{"compound": "clean Cu2O(111) surface", "system": "recoil ejection of Cu from the surface, PKA: Cu with 1 Cu–O bond to the surface, depth from topmost atom: 1.23 Å, direction: outward normal, cell: 1.24 nm², temperature: 0 K", "method": "r2SCAN molecular dynamics", "remark": "not checked against measurements", "outward kinetic energy left to the Cu once it has escaped (estimated after a recoil of 5.508 eV) [eV]": 1.40}
{"compound": "clean GaN(10-10)", "system": "F atom (bonded to W; F-W 1.84 Å; one of 2 alike) of intact adsorbed WF6, adsorption density 1.01 nm⁻²", "method": "r2SCAN ΔSCF on r2SCAN+rVV10 geometries", "remark": "its lab check passed, but had no case like this; partly dissociated, with a bond stretched by over 18%; less sure, as electrons probably drifted into a level that the hole pulls down", "core-level F 1s binding energy (from the vacuum level of the adsorbate-free surface, calibrated to one measured line) [eV]": 690.24}
{"compound": "corundum (aluminium oxide)", "system": "Te_O, total spin moment of 0 μB in the 0 charge state and 1 μB in the -1 charge state", "method": "r2SCAN meta-GGA", "remark": "one charge is never the lowest (negative U); one vibration describes it poorly; one charge would lose its carrier to a band; from an extrapolated curve; such barriers missed their lab check, and real ones can be far lower", "classical capture barrier from the configuration-coordinate curves (electron capture at charge 0) [eV]": 0.81, "Marcus capture barrier (electron capture at charge 0) [eV]": 0.71, "Marcus capture barrier (hole capture at charge -1) [eV]": 1.63}
{"compound": "amorphous In-Ga-Zn oxide (In:Ga:Zn = 4:1:1)", "system": "In atom (bonded to 6 O at 2.16 to 2.41 Å), defect-free, quenched sample 5", "method": "r2SCAN meta-GGA", "remark": "such values missed their lab check, which had only other elements; a learned potential made the glass", "quadrupole coupling C_Q of ¹¹⁵In [MHz]": 268, "field-gradient asymmetry η": 0.32}
{"compound": "polar orthorhombic hafnium dioxide", "space_group": "Pca21", "system": "W_Hf, total spin moment of 1 μB in the -5 charge state and 0 μB in the -6 charge state", "method": "HISS", "remark": "one charge is never the lowest (negative U); the same atoms are lower as another defect; an unsure charge correction; such values missed their lab check", "relaxation energy (charge -5, from the geometry of charge -6) [eV]": 1.23, "Huang Rhys factor (charge -5, from the geometry of charge -6)": 59, "effective phonon energy (charge -5, along the -5/-6 configuration coordinate) [meV]": 17, "relaxation energy (charge -6, from the geometry of charge -5) [eV]": 1.22, "Huang Rhys factor (charge -6, from the geometry of charge -5)": 44, "effective phonon energy (charge -6, along the -5/-6 configuration coordinate) [meV]": 23}
{"compound": "gaseous HC3N", "system": "name: cyanoacetylene", "method": "binary-encounter-Bethe (BEB) theory on G0W0 levels//ωB97X-D3(BJ)", "remark": "not checked against measurements", "electron-impact ionization rate coefficient (Maxwellian electrons, kT = 2 eV) [m³/s]": 8.7e-17, "electron-impact ionization rate coefficient (Maxwellian electrons, kT = 3 eV) [m³/s]": 9.3e-16, "electron-impact ionization rate coefficient (Maxwellian electrons, kT = 5 eV) [m³/s]": 7.3e-15, "electron-impact ionization rate coefficient (Maxwellian electrons, kT = 10 eV) [m³/s]": 4.3e-14}
{"compound": "NH2O⁻-induced Si–Si cleavage of Si(SiH3)2F-SiH3 in water (cluster model for Si)", "system": "explicit solvation by 3 further H2O, 1 mol dm⁻³ etchant, by an associative mechanism", "method": "ωB97M-V/SMD//B3LYP-D4", "remark": "this method missed its lab check; the change with temperature is unreliable; rough, as its top isn't a saddle", "Gibbs energy barrier at 80 °C (largest rise from the reactants or any minimum reached first, even off the path) [kJ/mol]": 73.7, "log10 of the Eyring rate per bond in s⁻¹ (80 °C, 1 mol/L of etchant)": 2.0}
{"compound": "germanium-I", "system": "S_Ge, minimum-energy configuration at every charge state", "method": "HSE06 hybrid DFT", "change in formation energy at a hydrostatic volume change of -1.5% (charge +1, Fermi level at the valence band top) [meV]": 33, "change in formation energy at a hydrostatic volume change of +1.5% (charge +1, Fermi level at the valence band top) [meV]": -35, "change in formation energy at -2% biaxial strain in the (001) plane in the most favourable orientation (charge +1, Fermi level at the valence band top) [meV]": 131, "change in formation energy at +2% biaxial strain in the (001) plane in the most favourable orientation (charge +1, Fermi level at the valence band top) [meV]": 93, "change in formation energy at -1% strain under uniaxial stress along [110] in the most favourable orientation (charge +1, Fermi level at the valence band top) [meV]": 74, "change in formation energy at +1% strain under uniaxial stress along [110] in the most favourable orientation (charge +1, Fermi level at the valence band top) [meV]": 19}
{"compound": "solvated intermediate in oxidation of the Si-Ge bond of cluster Si(GeH3)(SiH3)(OH)-GeH3 (SiGe model) by HO2⁻ in aqueous solution", "system": "3 further explicit waters, etchant at 1 mol/L, multistep oxidation; at this point: adduct", "method": "ωB97M-V/SMD//B3LYP-D4", "Si-Ge Wiberg bond order (bond to the leaving group)": 0.63, "intrinsic atomic orbital charge on the central Si [e]": 0.86, "intrinsic atomic orbital charge on the leaving Ge [e]": -0.09}
{"compound": "splitting of chemisorbed CH3C(CH3)NH into adsorbed CH3C(CH3)N and a hydrogen adatom on Al-terminated NiAl(100)", "method": "rev-vdW-DF2", "remark": "this method missed its lab check", "activation barrier from the adsorbed reactant [eV]": 1.47, "energy of the transition state relative to the gas-phase reactant [eV]": -1.02}
{"compound": "zinc-blende GaAs", "space_group": "F-43m", "system": "Rh on Ga's site", "method": "r2SCAN with HSE06 band edges", "remark": "unreliable, as a larger cell changes the relaxation energy greatly", "relaxation energy (hole capture at charge -1) [eV]": 0.15}
{"compound": "amorphous In-Ga-Zn oxide (In:Ga:Zn = 1:4:1)", "system": "Zn atom (bonded to 4 O; 3.71 Å from the defect) at interstitial H (charge -1; as H on metal; nearest metals Ga at 1.6 Å, Ga at 1.6 Å, Ga at 2.5 Å, Ga at 3.1 Å and Ga at 3.3 Å)", "method": "HSE06 on r2SCAN geometries", "remark": "such values missed their lab check; a learned potential made the glass; usually not the lowest form at this charge; includes a lasting rearrangement of the glass", "quadrupole coupling C_Q of ⁶⁷Zn [MHz]": -25.0}
{"compound": "BiSbTe3", "space_group": "P2/m", "system": "S_Te, ordered alloy, 2n site with mixed 1 Sb / 2 Bi coordination, mean neighbour distance 3.04 Å", "method": "HSE06 hybrid DFT", "distance from the S atom to its nearest neighbour, Sb (charge 0) [Å]": 2.58, "displacement of the S atom from the lattice site (charge 0) [Å]": 0.47}
{"compound": "HNMe2 adsorbed on amorphous Si3N4 with 4.3 F and 4.3 NH per nm²", "system": "adsorbed without dissociation, 0.86/nm²", "method": "r2SCAN+rVV10", "remark": "one small patch, and a learned potential made the glass; the surface is metastable, as it has a lower form", "net Bader charge on the adsorbate [e]": 0.03, "vacuum level shift on adsorption [eV]": -0.75}
{"compound": "RhSi", "space_group": "Pnma", "system": "He migration by the interstitial mechanism, on the way He takes a site of Si and pushes that atom out", "method": "r2SCAN+rVV10 on rescaled r2SCAN geometries", "remark": "not checked against measurements", "migration barrier for diffusion along [010] (without zero-point energy) [eV]": 0.97, "migration barrier for diffusion along [010] (with zero-point energy from r2SCAN) [eV]": 0.92}
{"compound": "gas-phase dissociative electron attachment e⁻ + Ti(OMe)4 → Ti(OMe)3 + OCH3⁻", "method": "CCSD(T)//ωB97X-D3(BJ)", "remark": "not checked against measurements", "thermochemical threshold energy at 0 K [eV]": 2.62}
{"compound": "A-lanthanum(III) oxide", "system": "N_O–H_i center, charge +1, spin 1/2, on the O site with 6 La at a mean 2.73 Å, about C1 symmetry, nucleus: La with 6 O at 2.32 to 2.76 Å and 1 N at 2.80 Å, 2.8 Å from the atom with the most spin", "method": "PBEsol on HSE06 geometries", "remark": "this charge is never the stable one; another electronic state than HSE06's", "net spin on the atom (in its Voronoi cell) [electrons]": 0.014}
{"compound": "free-standing GeO2 in the rutile structure (P42/mnm, (001) slab, thickness = 10 cation layers)", "system": "cell: 2×2, cell area: 78 Å², HF uptake: 4 per face per cell", "method": "PBEsol on r2SCAN+rVV10 geometries", "remark": "not checked against measurements; sensitive to the arrangement of H", "magnitude of the difference between its faces' vacuum levels [eV]": 0.00}
{"compound": "Si2H6* + I* → SiH3SiH2* + HI* step on Si-terminated Mo3Si(110) bearing an I precoverage of 5.9 atoms per nm²", "system": "1.35 nm² surface supercell", "method": "r2SCAN+rVV10//rev-vdW-DF2", "remark": "not checked against measurements; it may split as it lands", "reaction energy (each species adsorbed separately) [eV]": 0.07}
{"compound": "adsorbed CH3O → adsorbed HCHO + adsorbed H on η2-CuAl(001) with Al/Cu termination, lattice axes labelled so that b < c < a", "method": "rev-vdW-DF2", "C-H distance in the transition state (breaking bond) [Å]": 1.75, "magnitude of the transition state's imaginary frequency (rigid slab) [cm-1]": 903, "net Bader charge on the adsorbate in the transition state [e]": -1.28, "zero-point correction to the forward barrier [eV]": -0.19}
{"compound": "H2O adsorbed on Mo(321) precovered with 2.7 CH2CHCH2 per nm²", "system": "1.11 nm² cell", "method": "RPBE//rev-vdW-DF2", "remark": "the same calculation in rev-vdW-DF2 missed its lab check on clean surfaces; the layer rearranges into a higher form than its reference, and a lower one may exist", "adsorption energy (negative if bound) [eV]": 0.04, "change in adsorption energy from the clean surface (positive if weaker) [eV]": 0.51}
{"compound": "(111) face of silicon with I at a coverage of 5.2 nm⁻² substituting for H in an original termination of one H per outermost atom", "system": "recoil ejection of I from the surface, single recoil event of 3.7 eV, outermost I knocked outward at 0° to the surface normal, 1 I-Si bond to the substrate, 1.15 nm² supercell at 0 K", "method": "r2SCAN molecular dynamics", "kinetic energy of the I along the normal (at 22.79 fs) [eV]": 3.02, "kinetic energy of the I along the normal (at 49.19 fs) [eV]": 2.04, "kinetic energy of the I along the normal (at 79.99 fs) [eV]": 1.18, "kinetic energy of the I along the normal (at 123.99 fs) [eV]": 0.62, "kinetic energy of the I along the normal (at 183.39 fs) [eV]": 0.39}
{"compound": "AlI(ads) → Al(ads) + I(ads) on CoAl(110) (Al/Co termination) with 5.5 P nm⁻² preadsorbed", "system": "0.91 nm² surface supercell", "method": "rev-vdW-DF2", "remark": "this method missed its lab check on clean surfaces' barriers; the clean surface's value is doubtful", "energy of the transition state less that on the clean surface, both relative to the gas [eV]": 0.89}
{"compound": "originally adsorbate-free amorphous InGaZnO4 following an uptake of 6.0 HCl per nm²", "system": "surface unit cell of 1.16 nm²", "method": "r2SCAN+rVV10", "remark": "a rebuilt layer, which a real surface needn't reach; from a provisional projection; one patch of a glass that a learned potential made", "mean ICOHP of the intact back bonds to O before the modification (surface Zn bonded to 1 Cl of the added atoms) [eV]": -1.80, "mean ICOHP of the intact back bonds to O after the modification (surface Zn bonded to 1 Cl of the added atoms) [eV]": -1.84}